SrTl (110) [Pm-3m]/Sm2O2Se (01-11) [P-3m1] Schottky contact by r2SCAN+rVV10 with HSE06 band edges (remark: this method failed a lab check: a barrier's change between two metals on one substrate; 4f levels left out) => n-type barrier height 0.951 eV, p-type barrier height 2.02 eV
YNiBi (110) [F-43m]/AgGaTe2 (101) [I-42d] heterojunction by r2SCAN+rVV10 with HSE06 band edges => VBO (film − the substrate) 0.696 eV, CBO (film − the substrate) -0.143 eV
Al (100) [Fm-3m]/ZnSiN2 (010) [Pna21] junction by r2SCAN+rVV10 => shortest interatomic distance across the interface 1.90 angstrom, interfacial dipole shift 0.192 eV
GaN covered by a-Ti0.7Si0.3O2 by DFT-r2SCAN (remark: a learned potential made the glass) => density of the dielectric 2.67 g/cm³, insulator ε_∞ 3.34
I4/m Ti4O5(101) on Fd-3m Si(111) by r2SCAN+rVV10 (remark: this method failed a lab check: work of separation) => work of separation per unit area 3.28 J/m²
La2O3 (01-11) [P-3m1]/Sm2O2S (0001) [P-3m1] junction, fit 2 by r2SCAN+rVV10 => work of separation per unit area 1.61 J/m², shortest interatomic distance across the interface 2.33 angstrom, interfacial dipole shift -0.776 eV
W5Si3 (101) [I4/mcm]/MgSiN2 (010) [Pna21] junction by r2SCAN+rVV10 => shortest interatomic distance across the interface 1.92 angstrom, interfacial dipole shift 1.51 eV
W3Nb in contact with a-SiO2 by r2SCAN with HSE06 band edges (remark: a learned potential made the glass; doubtful) => p-type barrier height 5.05 eV
Be2CdTe3 (space group Cc) by DFT-r2SCAN => ΔE_f -0.47 eV atom⁻¹
Nb3Si on amorphous Al2O3 by r2SCAN with HSE06 band edges (remark: a learned potential made the glass; doubtful) => p-type barrier height 4.39 eV
Fd-3m Bi2Sn2O7(110) on F-43m SiGe(110) by r2SCAN+rVV10 => work of separation per unit area 1.74 J/m², shortest interatomic distance across the interface 1.62 angstrom, interfacial dipole shift -0.388 eV
Co (100) [Fm-3m]/TaN (100) [Fm-3m] junction by r2SCAN+rVV10 => work of separation per unit area 2.76 J/m², shortest interatomic distance across the interface 2.26 angstrom, ΔΦ (film relative to the substrate) 1.29 eV
TiAl (101) [P4/mmm]/RuGa2 (010) [Fddd] junction by r2SCAN+rVV10 => shortest interatomic distance across the interface 2.43 angstrom, interfacial dipole shift -0.429 eV
VSi2 on Ge(111) by r2SCAN with HSE06 band edges => n-type barrier height 0.578 eV, p-type barrier height 0.0743 eV
Rh (100) [Fm-3m]/ZnGa2O4 (100) [Fd-3m] junction by r2SCAN+rVV10 => shortest interatomic distance across the interface 1.99 angstrom, interfacial dipole shift -0.424 eV
RuB2 (110) [Pmmn]/K2MgH4 (001) [I4/mmm] junction by r2SCAN+rVV10 (remark: this method failed a lab check: work of separation) => work of separation per unit area 0.472 J/m²
CaTiO3 (001) [Pnma]/AlP (110) [F-43m] junction by r2SCAN+rVV10 => work of separation per unit area 1.72 J/m², shortest interatomic distance across the interface 1.82 angstrom, interfacial dipole shift -2.28 eV
CsCl (110) [Pm-3m]/TiS3 (001) [P21/m] junction by r2SCAN+rVV10 => work of separation per unit area 0.256 J/m², shortest interatomic distance across the interface 3.49 angstrom, interfacial dipole shift -0.280 eV
As (01-12)/1L-MoSSe (S side down) junction by r2SCAN+rVV10 => energy per unit area to separate the interface into unrelaxed slabs 0.384 J/m², interfacial spacing 3.18 angstrom, contact work function 4.51 eV, vacuum-level shift ΔE_vac upon sheet adsorption -0.531 eV
V2AlC (0001) [P63/mmc]/BaMg2Sb2 (0001) [P-3m1] junction, fit 2 by r2SCAN+rVV10 => shortest interatomic distance across the interface 2.70 angstrom, interfacial dipole shift 1.78 eV
Co2MnGe (111) [Fm-3m]/AgScSe2 (0001) [P-3m1] junction by r2SCAN+rVV10 (remark: this method failed a lab check: work of separation) => work of separation per unit area 2.45 J/m²
Au(111) on NaCl(001) (rock salt structure) by r2SCAN+rVV10 with HSE06 band edges => n-type barrier height 3.73 eV
Pd (111)–HfSiO4 (101) (zircon structure) interface by r2SCAN+rVV10 with HSE06 band edges => n-type barrier height 4.56 eV
CaFe2O4-type monocalcium gallate by HSE06 with spin-orbit coupling where it matters, over all directions => effective mass of electrons 0.32 m_0